Calculated properties

The complex formed by hydrogen in an interstitial position and a substitutional aluminum impurity in carbon (space group #227) was studied in HSE (remark: shallow levels aren't counted), where its most positive stable charge state equals 0 e and its lowest stable net charge equals -2 e.
Within r²SCAN, Al in dilute solid solution in tantalum arsenide (space group #109) (remark: it replaces As; with a chemical potential of -0.99 eV for the replaced atom) is found to have a solution energy referenced to the solute's elemental chemical potential of 1.53 eV.
The (100) surface of matlockite-type BaClF (space group P4/nmm) (ending in BaClF over BaClF) was studied in r²SCAN, where its surface energy σ equals 0.50 J/m².
Within r²SCAN with HSE06 band edges, hydrogen in an interstitial position in Zn4P6ON12 (space group #217) (in the growth that favours it most) is found to have an energy of defect formation with the Fermi level at the gap centre of 1.26 eV.
Within r²SCAN+rVV10 with HSE06 band edges, an arsenic vacancy defect in K4ZnAs2 (space group #166) (in the growth that favours it most) (remark: further charges may be stable) is found to have a defect formation energy at the valence band maximum (q = +1) of -0.43 eV.
Within HSE, the (100) surface of Bi2(SO4)3 (space group C2/c) (ending in O over O, from the bulk band edges) is found to have an electron affinity (EA) of 3.02 eV.
Within r²SCAN with HSE06 band edges, interstitial H in Ca3WO6 (space group R-3) is found to have a N_unpaired (q = +1) of 0.00, a N_unpaired (q = 0) of 1 and a N_unpaired (q = -1) of 0.00.
Within HSE, the (100) surface of Ba2TaO3N (space group Cmcm) (ending in BaO over TaON, from the bulk band edges) is found to have an ionization energy of 2.68 eV.